Computed values

PBEsol predicts that half-Heusler ScPtSn has a mass density of 9.36 g/cm3 and a Fermi-level density of states of 0.94 per eV per atom.

r2SCAN gives NaBaNiH3 (space group P63/mmc) a mass density of 4.26 g/cm3, a decomposition energy ΔEd (compound minus competing phases) of 43 meV per atom and an E_coh of 2.83 eV per atom.

r2SCAN+rVV10 gives AgPb2SbTe4 (space group Cmmm) a mass density of 7.70 g/cm3, a decomposition energy ΔEd (compound minus competing phases) of 52 meV per atom, an E_coh of 3.02 eV per atom and a Fermi-level density of states of 0.03 per eV per atom.

r2SCAN predicts that Rh4Ir3P4 (space group P-6m2) has a mass density of 12.30 g/cm3, a decomposition energy ΔEd (compound minus competing phases) of 238 meV per atom, an E_coh of 5.63 eV per atom and a Fermi-level density of states of 0.63 per eV per atom.

r2SCAN+D4 predicts that ZnIBr (space group Pmmn) has a mass density of 4.63 g/cm3 and a decomposition energy ΔEd (compound minus competing phases) of 15 meV per atom.

PBEsol predicts that SrMg2Cd (space group Fm-3m) has a mass density of 4.08 g/cm3 and a Fermi-level density of states of 0.36 per eV per atom.

r2SCAN predicts that CaPtP (space group P-6m2) has a mass density of 7.40 g/cm3, a decomposition energy ΔEd (compound minus competing phases) of 26 meV per atom, an E_coh of 4.98 eV per atom and a Fermi-level density of states of 0.39 per eV per atom.

PBEsol gives LiBiW2O8 (space group C2) a mass density of 7.72 g/cm3.

r2SCAN predicts that ZrTi2O6 (space group P42/mnm) has a mass density of 4.67 g/cm3 and an E_coh of 6.98 eV per atom. Experimentally, ZrTi2O6 (srilankite, Pbcn) has a density of 4.77 g/cm³.

r2SCAN+rVV10 predicts that Cs2NbOBr5 (space group I4mm) has a mass density of 4.32 g/cm3, a decomposition energy ΔEd (compound minus competing phases) of 2 meV per atom and an E_coh of 3.88 eV per atom.

r2SCAN gives SrBiO3 (space group R3) a mass density of 7.25 g/cm3, a decomposition energy ΔEd (compound minus competing phases) of 22 meV per atom and an E_coh of 4.49 eV per atom.

r2SCAN predicts that Cs2PdC2 (space group P-3m1) has a mass density of 4.46 g/cm3, a decomposition energy ΔEd (compound minus competing phases) of 0 meV per atom and an E_coh of 4.19 eV per atom.